[r2SCAN] TiSi2(116) surface (space group I41/amd): adsorption energy of intact H2 (r²SCAN) = -0.45 eV
[r2SCAN] PbMgO3 (space group R-3), element: O, face: (1 1 0): surface V_O formation energy = -0.10 eV
[r²SCAN+U] TiVO4 (space group C2/m): cell volume per atom = 10.2 Å3/atom
[r²SCAN+D4] BiOF (space group Pbcm), (100) surface: E_vac − E_VBM = 7.01 eV
[r²SCAN+rVV10] Li2Tl3AgIn6Se12 (space group Cm): magnetic moment per atom = 0.00 μ_B/atom
[HSE06 with spin-orbit coupling] BiIn2S4 (space group Imma): theoretical electronic band gap = 0.00 eV
[r2SCAN] Pt3GaSi5 (space group Imm2): modulus of rigidity = 36 GPa, modulus of elasticity in tension = 101 GPa
[r²SCANh] Ga16RhSn6SbO40 (space group P1): theoretical electronic band gap = 2.33 eV
[r²SCAN+rVV10] Cs5La12Ga18Ge10 (space group Pmm2) (remark: the magnetic order is undecided): largest atomic magnetic moment = 0.05 μB, saturation magnetisation μ_0M_s = 0.01 T, magnitude of the spin polarization at the Fermi level = 10 %
[r2SCAN] TiWMn2Fe2Si2 (space group I-42d), (103) surface, no spin: surface energy per unit area = 3.27 J/m²
[r2SCAN] Mg32TeSe25S6 (space group R3m): B0 = 68 GPa
[spin-polarised G0W0 from r²SCAN (with r²SCAN+U's spin-orbit coupling added)] HfTaMoO6 (space group P42nm), start: r²SCAN: r2SCAN+G0W0 band gap with SOC = 2.67 eV, conduction band edge spin splitting (r2SCAN+G0W0 with SOC) = 0.00 eV, spin-orbit-corrected offset of the lowest empty d level above EC in single-shot GW starting from r2SCAN = 0.00 eV